DFT results

[PET-OMat-S (machine-learned potential)] CsRbH₂Cl₄ (I422, No. 97): frequency of the lowest Γ-point optical mode (negative values denote imaginary frequencies) = 38.37 cm⁻¹
[PBEsol+DMFT] Mn₂CoAl (F4̄3m, No. 216): max. long-lived d moment (PM state) = 3.165 μB, maximum instantaneous local moment of a d shell = 3.420 μB
[PBEsol] Zr₆WPt (I4/mmm, No. 139), -2.4% uniaxial deformation along [110] (remark: without LO-TO splitting): maximum zone-center phonon frequency (no LO-TO splitting) = 200 cm⁻¹
[HSE06] Ag₂SiS₃ (Imm2, No. 44): calculated E_g = 1.59 eV
[HSE06] TiPt3In2 (P4/mmm): calculated E_g = 0.00 eV
[HSE06+D3(BJ)] I₈BrCl₃ (P1, No. 1): electron effective mass m* = 0.70 m_e
[PET-OMat-S (machine-learned potential)] Sr₄Zn₂SbAsBi₂ (Cm, No. 8): mean atomic volume = 33.1 A^3/atom
[LDA] Cs₂NiO₂ (I4/mmm, No. 139): largest local magnetic moment (spin contribution) = 1.080 μB